Computed values

Compound & System & Functional & Remark & Weight of the assigned motion in the band [%] \\
\hline
α-cristobalite SiO2(101) with 4.9 single silanols per nm² & band of the rock of CH3 bonded to N (the 3rd highest in wavenumber of 3 such; 4 modes per cell) at the reacting site after the step O-SiMe3* + ZrCp(NMe2)3 → O-Zr(C5H5)(NMe2)2* + SiMe3(NMe2) (earlier: SiMe3(NMe2) binds at O-H and loses NMe2 as HNMe2), 1.6 nm² cell & r²SCAN+rVV10 & the product may have lower forms & 67 \\